Simulation summary

| Formula | System | Theory | Remark | Result |
|---|---|---|---|---|
| gaseous Sn(MeCp)2 | name: bis(methylcyclopentadienyl)tin | ωB97M-V//ωB97X-D3(BJ) | - | weight of Sn-centered 5p orbitals in the rearranged anion's excess-electron orbital 89 %; weight of C-centered 2p orbitals in the rearranged anion's excess-electron orbital 10 %; root-mean-square radius of the orbital occupied by the excess electron in the rearranged anion 2.2 Å |
| gaseous Sn(dmae)2 | name: bis(2-dimethylaminoethoxo)tin | ωB97M-V//ωB97X-D3(BJ) | the ion is at best metastable | weight of Sn-centered 5p orbitals in the rearranged anion's excess-electron orbital 92 %; weight of O-centered 2p orbitals in the rearranged anion's excess-electron orbital 5 %; root-mean-square radius of the orbital occupied by the excess electron in the rearranged anion 2.2 Å |